| Crystal | Symmetry | Functional | Result |
|---|---|---|---|
| Cs2TeBr4I2 | I4/mmm | LAK | cell volume per atom 40.8 Å^3/atom |
| Ta-Co-Al compound TaCo$_{2}$Al | P4/mmm, #123 | LDA | cell volume per atom 12.2 Å^3/atom |
| Sc-Ni-Cu compound ScNiCu | Cmcm, #63 | HSE03 | theoretical VBM–CBM gap 0.00 eV |
| MgGeS$_{2}$ | P6$_{3}$mc, #186 | r²SCAN+rVV10 | cell volume per atom 22.6 Å^3/atom |